Calculated properties

DFT-PBEsol run on HfN3NbTa (space group I4mm) finished: volume per atom = 10.8 Å^3/atom